| compound | space group | system | functional | remark | result |
|---|---|---|---|---|---|
| (110) Ag1 La2 Sr1 surface | P4mm, #99 | 5.3 Å slab | HSE06 | - | density of states within about 0.2 eV of the Fermi level 0.746 states/eV per atom |
| YScGe2 | Pmc21 | - | r2SCAN | - | density of states within about 0.2 eV of the Fermi level 0.437 states/eV per atom |
| (110) In2 Ta1 Ti1 surface | P4/mmm, #123 | 8.3 Å slab | r2SCAN | - | density of states within about 0.2 eV of the Fermi level 0.784 states/eV per atom |
| Ni7 Pd3 | C2/m, #12 | - | HSE06 | - | density of states within about 0.2 eV of the Fermi level 0.285 states/eV per atom; spin polarisation near the Fermi level -31.65 %; largest spin moment on one atom 1.176 μB |
| (100) Co1 Cu2 Ni3 surface | Pmn2_1, #31 | 7.4 Å slab | r2SCAN | - | density of states within about 0.2 eV of the Fermi level 0.789 states/eV per atom; spin polarisation near the Fermi level -61.23 %; largest spin moment on one atom 2.138 μB |
| Ge1 Mn2 | I4/mmm, #139 | - | r2SCAN | - | density of states within about 0.2 eV of the Fermi level 0.611 states/eV per atom; spin polarisation near the Fermi level -40.81 %; largest spin moment on one atom 3.948 μB |
| Ge3 Ru1 Sr1 | P6_3/mmc, #194 | - | rev-vdW-DF2 | doubtful | density of states within about 0.2 eV of the Fermi level 0.378 states/eV per atom |
| (11-20) Cu1 Ni1 Si1 Sr1 surface | R3m, #160 | 4.0 Å slab | HSE06 | - | density of states within about 0.2 eV of the Fermi level 0.874 states/eV per atom |